DFT results

In₂AlGa₂P₄As (No. 8) ([100] axis strained uniaxially by +1.2%) was studied in PET-OMat-S (machine-learned potential), where its energy relative to the unstrained structure equals 1.157 meV atom⁻¹ and its uniaxial stress (+ tensile, − compressive) equals 1.298 GPa.
Ni₃AlGa₂ (No. 123) (external pressure of 2.5 GPa) was studied in GGA-PBEsol, where its DOS within ~0.2 eV of EF equals 0.428 states/eV per atom.
N (No. 2) ([010] axis strained uniaxially by +1.5%) was studied in rev-vdW-DF2 (remark: doubtful), where its harmonic mean of the directional hole effective masses equals 5.015 m_0.
Li₂RuBr₆ (No. 148) was studied in optPBE-vdW, where its largest single-site spin moment (m_max) equals 1.358 Bohr magnetons.
A nanosheet of GeInGaTe₄ was studied in DFT-LDA, where its DOS within ~0.2 eV of EF equals 0.312 states/eV per atom.
Within GGA-PBEsol, ordered Sn₁.₅Si₁.₅Pb (No. 156) is found to have an atomic volume of 30.0 Å³/atom.
C₄H₄GaI₃N₂ (No. 2) (biaxial ε∥ = -3.6%, (010) plane) was studied in r2SCAN+D4 (remark: doubtful), where its harmonic mean of the directional hole effective masses equals 1.766 m_0.
Within rVV10, Co2Cu3Pt3 (Pm) is found to have a net spin moment of 0.50 μB/atom.